According to RPBE ΔSCF on r²SCAN+rVV10 geometries, a surface Ru atom (bonded to H, 6 Al and 4 Ru, and to C of the adsorbate; 0.1 Å above the adsorbate-free surface's top heavy atom; one of 2 alike) beside intact adsorbed MgCp2 on clean (110) surface of RuAl (θ = 1.00 nm⁻²) (remark: its lab check passed, but had no case like this; partly dissociated, with a bond stretched by over 18%; at best metastable, as a reacted form is lower) has a Ru 3d5/2 chemical shift referenced to the substrate's own Ru 3d5/2 line of 0.02 eV.

According to r²SCAN ΔSCF on r²SCAN+rVV10 geometries, a Ru atom (bonded to 10 C, and to Al of the surface) of intact adsorbed RuCp2 on bare, unpassivated (0001) surface of the α polymorph of Al₂O₃ (θ = 0.73 nm⁻²) (remark: not checked against measurements; less sure for a transition metal in a compound) has a core-level Ru 3d5/2 binding-energy shift (relative to Ru bonded to 10 C in gaseous RuCp2) of 0.54 eV, an initial-state part of the Ru 3d5/2 shift (relative to Ru bonded to 10 C in gaseous RuCp2) of 1.48 eV and a final-state (screening) part of the Ru 3d5/2 shift (relative to Ru bonded to 10 C in gaseous RuCp2) of -0.94 eV.

According to r²SCAN ΔSCF on r²SCAN+rVV10 geometries, a Ru atom (in C14H17Ru; bonded to 10 C) of the adsorbed product of the step Ru(EtCp)2 → C14H17Ru* + H* (Ru(EtCp)2 dissociates at a C-H bond of an ethyl's CH3) on O-covered Ir(111) (0.25 ML, fcc sites, 2×2) (θ = 0.98 nm⁻²) (remark: not checked against measurements; the product may have lower forms; less sure for a transition metal in a compound) has a core-level Ru 3d5/2 binding-energy shift (relative to Ru bonded to 10 C in gaseous Ru(EtCp)2, after adding the adsorbate-free surface's work function) of 0.03 eV, an initial-state part of the Ru 3d5/2 shift (relative to Ru bonded to 10 C in gaseous Ru(EtCp)2, after adding the adsorbate-free surface's work function) of 1.42 eV and a final-state (screening) part of the Ru 3d5/2 shift (relative to Ru bonded to 10 C in gaseous Ru(EtCp)2, after adding the adsorbate-free surface's work function) of -1.39 eV.

According to RPBE ΔSCF on r²SCAN+rVV10 geometries, a Ru atom (bonded to 8 C) of intact adsorbed RuCpEt(CO)2 on adsorbate-free Ru(0001) (θ = 0.99 nm⁻²) (remark: not checked against measurements; at best metastable, as a reacted form is lower; less sure for a transition metal in a compound) has a core-level Ru 3d5/2 binding-energy shift (relative to Ru bonded to 8 C in gaseous RuCpEt(CO)2, after adding the adsorbate-free surface's work function) of -1.62 eV.

According to PBEsol ΔSCF on r²SCAN+rVV10 geometries, a Ru atom (bonded to 7 C) of intact adsorbed tricarbonyl(1,3-cyclohexadiene)ruthenium on clean (100) surface of TiN (θ = 0.86 nm⁻²) (remark: not checked against measurements; less sure for a transition metal in a compound) has a core-level Ru 3d5/2 binding-energy shift (relative to Ru bonded to 7 C in gaseous Ru(chd)(CO)3, after adding the adsorbate-free surface's work function) of -2.73 eV.

According to r²SCAN ΔSCF on r²SCAN+rVV10 geometries, a Ru atom (bonded to 6 C, and to 3 W of the surface) of intact adsorbed Ru(EtCp)2 on adsorbate-free W(110) (θ = 0.88 nm⁻²) (remark: not checked against measurements; partly dissociated, with a bond stretched by over 18%; less sure for a transition metal in a compound) has a core-level Ru 3d5/2 binding-energy shift (relative to Ru bonded to 10 C in gaseous Ru(EtCp)2, after adding the adsorbate-free surface's work function) of -0.80 eV, an initial-state part of the Ru 3d5/2 shift (relative to Ru bonded to 10 C in gaseous Ru(EtCp)2, after adding the adsorbate-free surface's work function) of 2.12 eV and a final-state (screening) part of the Ru 3d5/2 shift (relative to Ru bonded to 10 C in gaseous Ru(EtCp)2, after adding the adsorbate-free surface's work function) of -2.92 eV.